First-principles data

* 4H-silicon carbide, complex of a vanadium-on-Si substitution and a S-on-C substitution, 4H polytype, charge +1, spin 1, on the quasi-cubic site of C and the quasi-cubic site of Si, about C3v symmetry, nucleus: S with 3 Si at 2.18 Å and 1 V at 2.31 Å, part of the defect, 2.31 Å from the atom with the most spin: r2SCAN on HSE06 geometries (remark: the isotropic part lacks core polarization) ³³S hfcc a$_{iso}$ -9.67 MHz, anisotropic ³³S hyperfine parameter b (A∥ = a + 2b) -0.15 MHz